Computed values

According to DFT-HSE06, a pair made of interstitial H and C on the Al site in corundum (aluminium oxide) (remark: the host may rearrange around C_Al–H_i(-3)) has a net spin moment at charge -3 of 1 Bohr magnetons.
According to DFT-HSE06, a pair made of Ti on the Hf site and Sr on the Hf site in monoclinic hafnium dioxide (remark: the host may rearrange around Sr_Hf–Ti_Hf(0)) has a net spin moment at charge 0 of 0 Bohr magnetons.